Formula  Space group  System  Functional  Result
UCu$_{2}$As$_{2}$ (uranium copper arsenide)  P$\bar{3}$m1  -  PET-OMat-S (machine-learned potential)  V/N 18.7 Å^3/atom
Ba$_{2}$NiO$_{4}$ (barium nickel oxide)  I4/mmm  (001) slab, 19.3 Å film  OFR2  vacuum work function 2.88 eV